r²SCAN+rVV10 predicts that VSeS (R-3m) has an E_form of -0.94 eV per atom.

HSE06 gives SrWF5 (C2/c) a theoretical lowest direct bandgap of 3.19 eV.